{"formula": "beta-gallium sesquioxide", "case": "Li dopant on a Ga site paired with a N dopant on an O site (LiGa–NO), charge +2, spin 1/2, on the Ga site with 4 O at a mean 1.84 Å and the O site with 3 Ga at a mean 1.87 Å, about C1 symmetry, nucleus: N with 2 O at 1.33 to 1.34 Å, 1 Ga at 2.06 Å and 1 Li at 2.15 Å, part of the defect and with the most spin", "xc": "HSE06", "atomic p spin population ρp (PAW sphere) [electrons]": 0.414}
{"formula": "elementary step N2H4* → NH2NH* + H* on CH2CHCH2-covered Mo(321) with 2.7 preadsorbed CH2CHCH2 per nm²", "case": "slab cell with a surface area of 1.11 nm²", "xc": "optB88-vdW//rev-vdW-DF2", "remark": "the same calculation in rev-vdW-DF2 missed its lab check on clean surfaces' barriers; the layer rearranges into a higher form than its reference, and a lower one may exist", "reaction barrier measured from the adsorbed reactant [eV]": 0.40}
{"formula": "quartz (silicon(IV) oxide)", "sg": "P3221", "case": "Ir in an interstitial position (Ir_i), charge +2, spin 1/2, about C1 symmetry, nucleus: Si with 4 O at 1.58 to 1.68 Å, 2.94 Å from the atom with the most spin", "xc": "HSE06", "remark": "the isotropic part lacks core polarization", "²⁹Si principal hyperfine coupling constant (smallest in magnitude) [MHz]": 2.19, "middle principal silicon-29 HFC value by magnitude [MHz]": 2.93, "²⁹Si principal hyperfine coupling constant of largest magnitude [MHz]": 3.94}
{"formula": "alpha-gallium mononitride", "case": "Sc dopant on a Ga site paired with a Ga vacancy (ScGa–VGa), charge -1, spin 1, about Cs symmetry, nucleus: Sc with 4 N at 1.97 to 2.16 Å, part of the defect, 4.56 Å from the atom with the most spin", "xc": "PBEsol on HSE06 geometries", "remark": "not checked against measurements; the sign means little, as η is near 1", "⁴⁵Sc quadrupolar coupling constant CQ [MHz]": 22.7}